First-principles data

r2SCAN+U+rVV10 predicts that Na3CuF6 [R-3] has a volume of 13 Å³/atom. r2SCAN+rVV10 gives AgZnInSe3 [I-42d] a shear modulus of 17 GPa and a Young's modulus of 46 GPa. r2SCAN0 gives Mg15MnSi8O32 [R-3m] a theoretical band gap of 6.2 eV. r2SCAN+rVV10 gives Nb21S8 [I4/m] a formation energy of -0.7 eV/atom. HSE06+D3 gives WZ aluminium arsenide a theoretical least direct gap of 2.64 eV, a theoretical band gap with spin-orbit coupling of 2.27 eV, a density of 3.82 g/cm³ and an energy above competing phases of 7 meV/atom. As measured, AlAs (F-43m) has a smallest direct gap of 2.9 eV (300 K) and a band gap of 2.17 eV (indirect, approximate). As measured, AlAs (phase not stated) has a density of 3760 kg/m³, or 3.76 g/cm³ (4 K). r2SCAN with independent particles and HSE06's gap gives Zn2GaO2N [P6_3mc] (gap: HSE06, wavelength: 589, thickness: 500) a spread of the onset of absorption between polarisations of 0.20 eV, an absorption coefficient at 589 nm of 0.00 per μm, a limiting solar efficiency of a film 500 nm thick of 12.5 % and an electronic permittivity by independent particles of 4.22. the study of doping limits (r2SCAN, against HSE06's band edges) predicts that CuSbS [Pnma] has a n-type doping limit below the conduction-band bottom of -0.06 eV and a p-type doping limit above the valence-band top of -0.79 eV. r2SCAN+rVV10 gives the (012) TaS5 surface [P2_1/m] a surface energy of 0.2 J/m2.